{"compound": "Cs4Au2Cu2TeSe2S", "space_group": "P1, no. 1", "method": "HSE06 hybrid DFT", "remark": "doubtful: two programs disagree under PBEsol", "average nearest-neighbor distance around Te (CN = 2) [Å]": 2.535}
{"compound": "Hf2ZrS4Se2", "space_group": "C2", "system": "sheet, 3 layers", "method": "rVV10", "VBM depth below vacuum [eV]": 6.19}
{"compound": "pyrite-type GeN2", "space_group": "Pa-3", "system": "O substituting for N, 1 in 16", "method": "r2SCAN meta-GGA", "unit cell dimension a [Å]": 4.696, "mean dopant–nearest-neighbour distance [Å]": 1.954, "ΔV_atom/V_atom [%]": 0.842}
{"compound": "TaNb2Mo3", "space_group": "Amm2, no. 38", "system": "(010) slab, d_slab = 9.6 Å", "method": "MS-B86bl", "remark": "doubtful: it includes the strain energy of another functional's geometry", "surface energy per unit area [J m-2]": 3.22}
{"compound": "In6Al2P5As3", "space_group": "P1, no. 1", "system": "neutral missing In atom (site 2 of 6), 32 atoms/cell", "method": "DFT-LDA", "maximum atom-resolved spin moment [μ_B]": 0.296}
{"compound": "Nb3MoRu2", "space_group": "Cmmm, no. 65", "system": "(100) slab, d_slab = 8.9 Å", "method": "r2SCAN meta-GGA", "DOS within ~0.2 eV of E_F [states/eV per atom]": 0.816}
{"compound": "9R-BaSiO3", "method": "rigid-ion Morse (force field)", "G_VRH [GPa]": 64.66, "Hill Young's modulus E_H [GPa]": 168.2, "c11 [GPa]": 227.8, "c12 [GPa]": 107.7, "c13 [GPa]": 52.66, "c33 [GPa]": 397.0}
{"compound": "CoCu3Al5", "space_group": "I-4m2", "system": "(100) surface, 6.0 Å film", "method": "HSE06 hybrid DFT", "remark": "doubtful: it includes the strain energy of another functional's geometry", "surface energy per unit area [J m-2]": 1.07}